Simulation summary

Task: estimate the LDA result for Cd₆SSe₂Te₃ [C2/m].
Answer: calculated electronic band gap 0.00 eV

Q: What does r²SCAN+D3(BJ) give for SnReS₃Se [P3m1]?
A: The calculated electronic band gap is 0.00 eV.

Q: What does GGA-PBEsol give for Sn₃Ge₃Si₂ [P3m1] (at 3 GPa)?
A: The calculated electronic band gap is 0.00 eV.

Q: What does SCAN give for ScGa₂Al₂N₅ [R3m] (at 10 GPa)?
A: The calculated electronic band gap is 3.18 eV.

Task: estimate the HSE06@PBE result for Hf4S7Se [P3m1] (-2.25% biaxial strain in the (0001) plane, other dimensions held).
Answer: calculated electronic band gap 1.31 eV

Task: estimate the PBE+D3 result for NaBe₂Ge₂ [P4/nmm] (on the lattice of CaBe2Ge2).
Answer: calculated electronic band gap 0.00 eV

Q: What does optB88-vdW give for Pb₄S₂SeTe [P2/m] (-1% biaxial strain in the (001) plane)?
A: The calculated electronic band gap is 0.31 eV.

Q: What does HSE06 give for CrO₃ [Ama2] (-3.6% biaxial strain in the (001) plane, other dimensions held)?
A: The calculated electronic band gap is 3.22 eV.
Experimentally, unstrained CrO3 (Ama2) has a band gap of 2.0 eV.

Q: What does GGA-PBE give for Fe₄AsP [P2₁/m] (no spin)?
A: The calculated electronic band gap is 0.00 eV.

Task: estimate the RPBE result for Pb₂NbSnO₆ [P4mm].
Answer: calculated electronic band gap 0.00 eV

Task: estimate the r²SCAN+D3(BJ) result for Hg₂STe [P3m1] (-2% uniaxial strain along [0001]).
Answer: calculated electronic band gap 0.00 eV

Q: What does GW (G0W0@PBE) give for Ru₄GeSi₃ [R3] (remark: doubtful: the step to a band edge, which was taken from another method's bands, may not hold here)?
A: The calculated electronic band gap is 0.30 eV.